DFT results

| Crystal | Space group | System | Functional | Remark | Result |
|---|---|---|---|---|---|
| 4H-SiC | P63mc | Er on Si's site, 4H polytype, quasi-cubic (k) Si site, charge +1, 2 unpaired electrons, no free-carrier scattering, averaged over directions | r²SCAN + T-matrix and Boltzmann transport | this method missed its lab check on dopants that give free carriers; the defect's scattering is probably a little low; leaves out scattering by the defect's spin or reorientation; rough, as it's largely extrapolated to long waves; rough, as its electronic state depends on the k-points; sensitive to a small gap between the defect's levels | lattice thermal conductivity (LTC) with 1 × 10^21 defects/cm^3 at T = 300 K 31.9 W/(m K) |
| beta-Ga$_2$O$_3$ | - | zinc in an interstitial position, q = +2, w/o free-carrier scattering, directional avg. | r²SCAN + T-matrix and Boltzmann transport | this method missed its lab check on dopants that give free carriers; the defect's scattering is probably a little low | lattice contribution to the thermal conductivity at 300 K with 1 × 10¹⁷ defects per cm³ 18.7 W/(m K); phonon thermal conductivity at 300 K and a defect density of 1 × 10¹⁸ cm⁻³ 18.6 W/(m K); lattice thermal conductivity (LTC) with 1 × 10^19 defects/cm^3 at T = 300 K 17.7 W/(m K); lattice heat conductivity for 1 × 10²⁰ defects per cubic centimetre at 300 K 13.2 W/(m K); lattice thermal conductivity (LTC) with 1 × 10^21 defects/cm^3 at T = 300 K 6.69 W/(m K) |
| zinc-blende BN | - | chromium in an interstitial position, neutral charge state | PBEsol (partly with r²SCAN force constants) + T-matrix and Boltzmann transport | the same calculation in r2SCAN missed its lab check; may not be converged in the phonon mesh; rough, as it's largely extrapolated to long waves; from a small supercell, whose images affect the defect strongly; rough, as a distortion around the defect is nearly unstable | lattice thermal conductivity (LTC) with 1 × 10^21 defects/cm^3 at T = 300 K 35.4 W/(m K) |
| beta-Si$_3$N$_4$ | - | carbon incorporated on the nitrogen sublattice, 2c N site (threefold axis), q = +1, C off-site, no free-carrier scattering, 1×10²⁰ cm⁻³, direction-averaged | r²SCAN + T-matrix and Boltzmann transport | this method missed its lab check on dopants that give free carriers; this method makes the pure crystal's conductivity far too high | lattice thermal conductivity κ$_L$ at 300 K in the mass-only approximation for defect scattering 203 W/(m K) |
| ZnInGaO$_4$ | R3m | tin incorporated on the gallium sublattice, ordered model, q = +1, n$_{def}$ = 1×10²⁰ cm⁻³, without phonon-carrier scattering | r²SCAN + T-matrix and Boltzmann transport | this method missed its lab check on dopants that give free carriers; the defect's scattering is probably a little low; the real, disordered material conducts heat much less well | κ$_L$ ∥ c at 300 K 16.6 W/(m K) |
| zinc-blende InP | - | carbon incorporated on the indium sublattice, q = -1, C relaxed off-site, no electron–phonon scattering, defect density 1e20 cm⁻³ | HSE06 (partly with r²SCAN force constants) + T-matrix and Boltzmann transport | the same calculation in r2SCAN missed its lab check on dopants that give free carriers; the defect's scattering is probably a little low; rough, as its electronic state depends on the k-points | κ$_L$ (300 K, boundary MFP 20 nm) 3.24 W/(m K); κ$_L$ (300 K, boundary MFP 100 nm) 6.20 W/(m K); κ$_L$ (300 K, boundary MFP 1000 nm) 11.5 W/(m K) |
| zinc-blende GaAs | - | iridium incorporated on the gallium sublattice, defect charge +1, spin moment 1 μ$_B$, 1×10²⁰ defects per cm³, phonon-electron scattering not included | r²SCAN + T-matrix and Boltzmann transport | this method missed its lab check on dopants that give free carriers; leaves out scattering by the defect's spin or reorientation; rough, as its electronic state depends on the k-points | lattice thermal conductivity κ$_L$ at 300 K in the mass-only approximation for defect scattering 26.1 W/(m K) |
| zinc-blende ZnSe | - | germanium incorporated on the zinc sublattice, [defect] = 1×10²⁰ cm⁻³, q = +2, ignoring scattering from mobile carriers | r²SCAN + T-matrix and Boltzmann transport | this method missed its lab check on dopants that give free carriers; the defect's scattering is probably a little low; the change in the bonds probably reaches beyond the atoms calculated | κ$_L$ (300 K, boundary MFP 20 nm) 3.44 W/(m K); κ$_L$ (300 K, boundary MFP 100 nm) 6.61 W/(m K); κ$_L$ (300 K, boundary MFP 1000 nm) 11.2 W/(m K) |
| wurtzite InN | - | vacancy on the N sublattice, [defect] = 1×10²⁰ cm⁻³, q = +1, ignoring scattering from mobile carriers | HSE06 (partly with r²SCAN force constants) + T-matrix and Boltzmann transport | the same calculation in r2SCAN missed its lab check on dopants that give free carriers; the defect's scattering is probably a little low; a lower structure may have been missed; this charge state may not be the stable one | lattice thermal conductivity perpendicular to the c axis at 300 K 44.0 W/(m K); κ$_L$ ∥ c at 300 K 45.3 W/(m K) |
| MgO | Fm$\bar{3}$m | hafnium incorporated on the magnesium sublattice, defect charge +1, spin moment 1 μ$_B$, 1×10²⁰ defects per cm³, phonon-electron scattering not included | HSE06 (partly with r²SCAN force constants) + T-matrix and Boltzmann transport | the same calculation in r2SCAN missed its lab check on dopants that give free carriers; the defect's scattering is probably a little low; leaves out scattering by the defect's spin or reorientation | κ$_L$ (300 K, boundary MFP 20 nm) 15.6 W/(m K); κ$_L$ (300 K, boundary MFP 100 nm) 22.4 W/(m K); κ$_L$ (300 K, boundary MFP 1000 nm) 28.0 W/(m K) |
| monoclinic HfO$_2$ | - | gold incorporated on the hafnium sublattice, q = -3, Au relaxed off-site to a vacancy–interstitial-like geometry, no electron–phonon scattering, defect density 1e20 cm⁻³, isotropic average | PBEsol (partly with r²SCAN force constants) + T-matrix and Boltzmann transport | the same calculation in r2SCAN missed its lab check on dopants that give free carriers; the defect's scattering is probably a little low; the host's anharmonic force constants fit less well than usual | LTC at 300 K with the defect modelled solely by changes in interatomic force constants 8.01 W/(m K) |
| bixbyite In$_2$O$_3$ | Ia$\bar{3}$ | molybdenum incorporated on the indium sublattice, In site with C2 point symmetry, q = +2, N$_{unpaired}$ = 1, no scattering by free carriers, 1×10²⁰ defects per cm³ | HSE06 (partly with r²SCAN force constants) + T-matrix and Boltzmann transport | the same calculation in r2SCAN missed its lab check on dopants that give free carriers; the defect's scattering is probably a little low; leaves out scattering by the defect's spin or reorientation | LTC at 300 K with the defect modelled solely by changes in interatomic force constants 11.4 W/(m K) |
| argutite (GeO$_2$) | - | carbon incorporated on the oxygen sublattice, 1×10²⁰ defects per cm³ in the -1 charge state, 1 unpaired spin each, without phonon-carrier scattering, isotropic average | PBEsol (partly with r²SCAN force constants) + T-matrix and Boltzmann transport | the same calculation in r2SCAN missed its lab check on dopants that give free carriers; leaves out scattering by the defect's spin or reorientation | lattice thermal conductivity κ$_L$ at 300 K in the mass-only approximation for defect scattering 44.8 W/(m K) |
| wurtzite ZnO | P6$_3$mc | nickel in an interstitial position, 1 × 10^20 defects per cm^3, each with charge +2 and 2 unpaired electrons, no scattering by free carriers, mean over crystal directions | HSE06 (partly with r²SCAN force constants) + T-matrix and Boltzmann transport | the same calculation in r2SCAN missed its lab check on dopants that give free carriers; the defect's scattering is probably a little low; leaves out scattering by the defect's spin or reorientation | phonon thermal conductivity at 300 K including only the defect's force-constant perturbation and not its mass 34.3 W/(m K) |
| wurtzite GaN | P63mc | Ce on Ga's site, charge +1, no free-carrier scattering, 1e20 defects/cm³ | HSE06 (partly with r²SCAN force constants) + T-matrix and Boltzmann transport | the same calculation in r2SCAN missed its lab check on dopants that give free carriers; the defect's scattering is probably a little low | lattice thermal conductivity perpendicular to the c axis at 300 K 94.7 W/(m K); κ$_L$ ∥ c at 300 K 88.5 W/(m K) |
| cubic BAs | F$\bar{4}$3m | phosphorus in an interstitial position, [defect] = 1×10²⁰ cm⁻³, q = +1, ignoring scattering from mobile carriers | PBEsol (partly with r²SCAN force constants) + T-matrix and Boltzmann transport | the same calculation in r2SCAN missed its lab check on dopants that give free carriers; from a small supercell, whose images affect the defect strongly | phonon thermal conductivity at 300 K including only the defect's force-constant perturbation and not its mass 81.4 W/(m K) |
| alpha-Al2O3 | R-3c | Pt on Al's site, charge -3, Pt relaxed off the site, no free-carrier scattering, averaged over directions | r²SCAN + T-matrix and Boltzmann transport | this method missed its lab check on dopants that give free carriers; the defect's scattering is probably a little low; may not be converged in the phonon mesh; rough, as it's largely extrapolated to long waves | lattice thermal conductivity (LTC) with 1 × 10^21 defects/cm^3 at T = 300 K 6.80 W/(m K) |
| ZnTe | F$\bar{4}$3m | hydrogen in an interstitial position, [defect] = 1×10²⁰ cm⁻³, q = -1, ignoring scattering from mobile carriers | r²SCAN + T-matrix and Boltzmann transport | this method missed its lab check on dopants that give free carriers; the defect's scattering is probably a little low; rough, as an atom is too loosely held to be harmonic | phonon thermal conductivity at 300 K including only the defect's force-constant perturbation and not its mass 7.12 W/(m K) |
| cubic InAs | F$\bar{4}$3m | chromium incorporated on the indium sublattice, 1 × 10^20 defects per cm^3, each with charge +1 and 2 unpaired electrons, no phonon scattering by free carriers | PBEsol (partly with r²SCAN force constants) + T-matrix and Boltzmann transport | the same calculation in r2SCAN missed its lab check on dopants that give free carriers; leaves out scattering by the defect's spin or reorientation; the host's gap nearly or wholly closes in this functional; sensitive to a small gap between the defect's levels | lattice thermal conductivity κ$_L$ at 300 K in the mass-only approximation for defect scattering 17.9 W/(m K) |
| diamond cubic Si | Fd$\bar{3}$m | boron in an interstitial position, charge state -1, free-carrier scattering neglected | r²SCAN + T-matrix and Boltzmann transport | this method missed its lab check on dopants that give free carriers; rough, as its electronic state depends on the k-points | lattice contribution to the thermal conductivity at 300 K with 1 × 10¹⁷ defects per cm³ 164 W/(m K); phonon thermal conductivity at 300 K and a defect density of 1 × 10¹⁸ cm⁻³ 161 W/(m K); lattice thermal conductivity (LTC) with 1 × 10^19 defects/cm^3 at T = 300 K 136 W/(m K); lattice heat conductivity for 1 × 10²⁰ defects per cubic centimetre at 300 K 73.8 W/(m K) |